HSE06 on r2SCAN geometries gives an O atom (bonded to 1 In and 2 Ga; 3.87 Å from the defect) at an O vacancy (charge +2; the missing O was bonded to 4 Ga; nearest metals Ga at 2.1 Å, Ga at 2.1 Å, Ga at 2.1 Å, Ga at 2.2 Å and Ga at 3.3 Å) in amorphous In-Ga oxide (In:Ga = 1:2) (remark: such values missed their lab check; a learned potential made the glass) a quadrupole coupling C_Q of ¹⁷O of 5.51 MHz.
r2SCAN with a full core hole gives an O atom (neighbours Ga at 1.83 Å (which has 4 O), Ga at 1.86 Å (4 O), Ga at 1.96 Å (5 O)) in amorphous In-Ga oxide (In:Ga = 1:1) (defect-free, quenched sample 3, 1 eV broadening, energy scale calibrated to ZnO's measured peak) (remark: not checked against measurements; a learned potential made the glass) a peak cross-section of the O K-edge absorption (1st of 2 peaks) of 1.37 Mb and a peak cross-section of the O K-edge absorption (2nd of 2 peaks) of 0.44 Mb.
PBEsol gives AlRu in Pm-3m (sheared along [-1-11] on (112), cell otherwise free to relax) (remark: past the first instability in r2SCAN) a true shear stress (at 22.2% shear strain) of 16.2 GPa, a true shear stress (at 24.5% shear strain) of 15.6 GPa and a true shear stress (at 28% shear strain) of 13.6 GPa.
rev-vdW-DF2//r2SCAN+rVV10 gives the reaction O-H* + SiMe3(NMe2) → O-SiMe3* + HNMe2 (first ligand exchange) on hydroxylated monoclinic HfO2(001) surface with a bridging OH density of 7.6 nm⁻² (1.06 nm² surface cell) (remark: not checked against measurements) an adsorption energy before reaction (negative if bound) of -0.86 eV, a reaction energy (from the separated reactants to the separated products) of -0.94 eV, a reaction energy (from the separated reactants to the adsorbed products, before desorption) of -1.29 eV and a desorption energy of the gaseous product of 0.34 eV.
r2SCAN+rVV10 predicts that the reaction RuCp2 → Ru(C5H5)* + C5H5* (dissociative adsorption) on unpassivated Ru(0001) surface (1.01 nm² surface cell) (remark: crowded by its periodic images; the saddle covers only a later part of the step; the saddle may be that of another motion) has a Ru-C distance at the transition state (a bond that the reaction breaks, shortest of 5) of 2.44 Å, a Ru-C distance at the transition state (a bond that the reaction breaks, longest of 5) of 4.78 Å and a lower bound on the transition state's imaginary frequency of 50 cm-1.
ωB97X-D3(BJ) gives gaseous Ni(NMe2) (name: (dimethylamido)nickel) a zero-point energy of 2.213 eV.
ωB97M(2) with measured sublimation enthalpies predicts that the reaction MoCl5(g) → Mo(s) + 5/2 Cl2(g) (remark: the same calculation in ωB97M-V missed its lab check) has a reaction enthalpy at 298 K of 4.34 eV.
LAK on r2SCAN geometries predicts that an In atom (neighbours O at 2.07, 2.11, 2.22, 2.22 and 2.29 Å; nearest metal Ga at 2.79 Å; 5.17 Å from the defect) at an O vacancy (charge +1; the missing O was bonded to 1 In, 1 Ga and 1 Zn; nearest metals Ga at 1.6 Å, Zn at 2.4 Å, In at 3.3 Å, Zn at 3.3 Å and Zn at 3.4 Å) in reduced-density amorphous InGaZnO4 (ρ = 5.24 g cm⁻³) (remark: not checked against measurements; a learned potential made the glass; the isotropic part lacks core polarization; this form is never the stable one in HSE06) has an isotropic ¹¹⁵In hyperfine coupling of 57.8 MHz, a principal ¹¹⁵In hyperfine value (smallest in size) of 56.9 MHz, a principal ¹¹⁵In hyperfine value (middle in size) of 56.9 MHz and a principal ¹¹⁵In hyperfine value (largest in size) of 59.5 MHz.
LDA gives a 5-monolayer-thick WS2 film stacked AbA/BcB/AbA/BaB/AcA from bottom to top (atomic planes listed from the bottom, A/B/C for anions and a/b/c for cations) (remark: not checked against measurements) a lattice constant (fixed at the lone layer's) of 3.131 Å, an electrostatic potential step (vacuum above minus below) of -80.7 mV and an out-of-plane 2D polarization (positive upward) of -0.715 pC/m.
r2SCAN+rVV10 predicts that the reaction Si3H8(g) → SiH(SiH3)2* + H* (dissociative adsorption; SiH(SiH3)2 goes to the Ge atom and H to the Si atom) at the two atoms of one dimer (bare Si and bare Ge) on otherwise H-covered Si(001)-2×1 (2.36 nm² cell) has a zero-point correction to the activation barrier (from the adsorbed state) of -0.03 eV, a zero-point correction to the transition-state energy (relative to the separated reactants) of 0.00 eV, a zero-point correction to the adsorption energy before reaction of 0.03 eV and a zero-point correction to the reaction energy (from the separated reactants to the product) of 0.05 eV.
r2SCAN-D4//ωB97X-D3(BJ) gives gaseous Ni(acac)2 (name: bis(acetylacetonato)nickel) (remark: not checked against measurements; the double hybrid and the other functionals disagree; a ground state's spin is unsure) a vertical electron affinity of 0.63 eV and an adiabatic electron affinity of 0.81 eV.
PBE0-D3(BJ)//ωB97X-D3(BJ) gives the gas-phase dissociative ionization e⁻ + ZnEt2(py) → ZnEt2 + pyridine⁺ + 2 e⁻ (py: pyridine) (remark: not checked against measurements) a thermochemical threshold energy at 0 K of 9.35 eV.
PBEsol predicts that Hf on Cu's site at the 1/2⟨110⟩ edge dislocation in Cu in Fm-3m (Burgers vector 1/2⟨110⟩, line along ⟨112⟩, glide plane (111), one defect per 8.7 Å of line) (remark: the same calculation in r2SCAN missed its lab check) has a binding energy to the dislocation (positive if they attract) of 0.53 eV.
PBEsol on r2SCAN+rVV10 geometries gives N in place of O at the 180° domain wall on (010) in polar orthorhombic (Pca21) HfO2 (with the tetragonal pattern kept and the polar layers in register, charge -1, defect at (0.25, 0.25, 0.25) of the non-polar parent's cell, 4-fold O site, one defect per 53 Å² of wall) (remark: not checked against measurements; uncorrected for its images' field, which can attract the wall) a binding energy to the wall (positive if they attract) of 0.004 eV and a size of its energy difference between the two domains of 0.001 eV.
RPBE//rev-vdW-DF2 predicts that the cyclo[CCCH2CHCCCHCH2] surface species on iridium (211) (remark: the same calculation in rev-vdW-DF2 missed its lab check) has a formation energy (against CH4(g) and H2(g)) of 10.45 eV.
HSE06-D3(BJ)//r2SCAN+rVV10 gives the etch reaction NiCl2(s) + NH3(g) → NiCl2(NH3)(g) of NiCl2 (bulk) in R-3m (remark: only r2SCAN+rVV10 has a lab check's verdict) an overall reaction energy per atom removed of 1.28 eV.
rev-vdW-DF2 gives Al(N(CH3)2)F(ad) dissociation to Al(N(CH3)2)(ad) + F(ad) over IrAl(110) (Al/Ir termination) a Al-F distance in the transition state (breaking bond) of 2.47 Å, a magnitude of the transition state's imaginary frequency (rigid slab) of 144 cm-1, a net Bader charge on the adsorbate in the transition state of 0.34 e and a zero-point correction to the forward barrier of -0.04 eV.
detailed balance with unit sticking on RPBE//rev-vdW-DF2 gives MoOI4/MoSi2(110) (tetragonal phase, Mo/Si-terminated) (remark: the same calculation in rev-vdW-DF2 missed its lab check on binding energies) a log10 of the desorption rate constant in s⁻¹ (200 °C) of -23.5, a log10 of the desorption rate constant in s⁻¹ (300 °C) of -16.1 and a log10 of the desorption rate constant in s⁻¹ (400 °C) of -10.9.
HSE06 on r2SCAN geometries predicts that a Ga atom (bonded to 4 O at 1.82 to 1.88 Å) in amorphous phase of In-Ga-Zn-O with 2:1:1 cation stoichiometry (pristine, quenched model 4) (remark: such values missed their lab check; a learned potential made the glass) has a quadrupole coupling C_Q of ⁷¹Ga of 6.1 MHz.
r2SCAN+rVV10 predicts that bis(N,N'-diisopropylacetamidinato)cobalt adsorbed on hydroxylated α-Al2O3(0001), with 15.3 bridging OH per nm² (adsorbed without dissociation, 0.73/nm²) has a shortest nonbonded distance from adsorbate H to surface H of 1.98 Å, a largest change in Co-N bond length on adsorption of 0.019 Å and a largest change in C-N bond length on adsorption of 0.010 Å.
HSE06 ΔSCF on r2SCAN geometries gives the Mg-Sn pair (Mg(Si)–Sn(Si)) in α-quartz SiO2 (charge -2, atom: Sn with 4 O at 1.87 to 1.96 Å, part of the defect) (remark: such values missed their lab check, which had only other elements) a core-level Sn 3d binding-energy shift (relative to Sn on Si's site at charge 0) of -2.39 eV.
r2SCAN+rVV10//rev-vdW-DF2 predicts that the reaction CH2NC* → CHNC* + H* on Ni(111) (remark: not checked against measurements) has a reaction energy (each species adsorbed separately) of 0.01 eV.
r²SCAN predicts that Sc-doped monoclinic Hf0.5Zr0.5O2 (P21/c) with Sc on 18.8% of cation sites and charge-compensating vacancies on 4.69% of O sites (cell and ions relaxed to zero stress, single Hf13Zr13Sc6O61 SQS cell) (remark: not checked against measurements; the polar phase is strongly distorted; a more distorted form of the stress-free polar phase is lower) has an energy relative to the polar Pca21 phase of -52.3 meV per formula unit.
r2SCAN ΔSCF on r2SCAN+rVV10 geometries gives a surface Si atom (bonded to 3 Co, and to N of the adsorbate; 0.1 Å above the adsorbate-free surface's top heavy atom) beside intact adsorbed SiH3(NEt2) on clean CoSi2(111) with the surface stacking sequence Si/Co/Si (adsorption density 0.91 nm⁻²) (remark: its lab check passed, but had no case like this; at best metastable, as a reacted form is lower) a core-level Si 2p3/2 binding energy (from the Fermi level, calibrated to one measured line) of 99.33 eV, a core-level Si 2p3/2 binding-energy shift (relative to the substrate's own line) of -0.06 eV, an initial-state part of the Si 2p3/2 shift (relative to the substrate's own line) of 0.10 eV and a final-state (screening) part of the Si 2p3/2 shift (relative to the substrate's own line) of -0.16 eV.
rev-vdW-DF2 on r2SCAN+rVV10 geometries gives an isolated He atom on suspended monolayer h-BN with one N monovacancy (the relaxed defect's two sides differ, and one is called the upper, in its physisorption well on the upper side) a net spin moment of 1 μB.
LDA predicts that perovskite SrTiO3 with 3 Zr for Ti in 8 formula units (one quasi-random cell, stress-free, space group P1, pseudocubic axes a ≤ b ≤ c, single domain at 0 K and fixed strain) (remark: the same calculation in r2SCAN+rVV10 missed its lab check; the cell is polar, so this may be a frozen ferroelectric's response; omits the quantum motion that keeps real SrTiO3 non-polar) has a mean static permittivity of 82.3, a static permittivity along a of 86.7, a static permittivity along b of 88.1 and a static permittivity along c of 72.0.
r2SCAN+rVV10 predicts that Ba-doped SrTiO3 perovskite (4 Ba replacing Sr per 8 f.u.) (one quasi-random cell, (001) film at -1% biaxial strain, space group P42mc, pseudocubic axes a ≤ b) (remark: not checked against measurements; for one orientation of the dopants; omits the quantum motion that keeps real SrTiO3 non-polar; includes local shifts around the defects) has a mean polar displacement of Ti along a of 0.000 Å, a mean polar displacement of Ti along b of 0.000 Å and a mean polar displacement of Ti along c of 0.137 Å.
r²SCAN gives a free-standing 0.93 nm diameter [100] nanowire of RuSi in Pm-3m (16-atom Ru8Si8 repeat unit) (remark: magnetic here, unlike the bulk, perhaps spuriously; functionals differ widely on its moments; its moments gain little, and may vanish with more k-points) a density of states at the Fermi level of 0.525 states/(eV atom).
PBEsol gives polar orthorhombic (Pca21) HfO2 with Ca on 3.12% of the cation sites and compensating vacancies on 1.56% of the O sites ((111) film at 0% biaxial strain, one quasi-random Hf31CaO63 cell, uniform polarization reversal through the tetragonal structure) (remark: not checked against measurements) a switching barrier of 62.1 meV per formula unit, an energy of the reversed state relative to the start, with the dopants left in place of 15.4 meV per formula unit and a spontaneous polarization (half the charge switched along c) of 49.9 μC/cm².
r2SCAN ΔSCF gives the H-H pair (H(i)–H(i)) in diamond cubic Si in Fd-3m (charge 0, atom: Si with 4 Si at 2.35 to 2.39 Å, 2.2 Å from the defect) (remark: such values missed their lab check; one k-point can split like atoms by about 0.3 eV; the frozen core may make Si's shifts 10 to 20% too large) a core-level Si 2p binding-energy shift (relative to the perfect crystal) of 0.05 eV, an initial-state part of the Si 2p shift (relative to the perfect crystal) of 0.07 eV and a final-state (screening) part of the Si 2p shift (relative to the perfect crystal) of -0.02 eV.
r²SCAN predicts that the F-H pair (F off-centre on a vacant Al site and interstitial H) in Al in Fm-3m (108-site supercell, 2.15 Å apart, sharing 1 host neighbour, F beside 3 Al, H beside 3 Al) has a shortest H-Al distance of 1.76 Å.
HSE06 (relaxed in HSE06) gives amorphous Ga2O3 containing one interstitial O2 molecule (void-adjacent site where it sits as triplet O2 in charge state 0, neither O bonded to a metal) (remark: a learned potential made the glass; not checked against measurements, and a related check on crystals missed; one site in one model) an effective correlation energy U of 0.04 eV.